PET-OMAD-S (machine-learned potential) run on Li2InBiTe4 (lithium indium bismuth telluride) (space group P2/m) finished: Hill shear modulus = 21.76 GPa, Young's modulus E in the Hill approximation = 53.25 GPa, ν_VRH = 0.223, polycrystalline longitudinal sound velocity = 3.071 km s⁻¹, aggregate shear-wave velocity V_S = 1.833 km s⁻¹, Debye temperature from elastic wave velocities = 200.9 K
SevenNet-0 (machine-learned potential) run on ordered Zn0.5Hg0.5Se0.25S0.75 (space group P1) finished: Hill shear modulus = 14.79 GPa, Young's modulus E in the Hill approximation = 39.16 GPa, ν_VRH = 0.323, polycrystalline longitudinal sound velocity = 3.058 km s⁻¹, aggregate shear-wave velocity V_S = 1.562 km s⁻¹, Debye temperature from elastic wave velocities = 180.1 K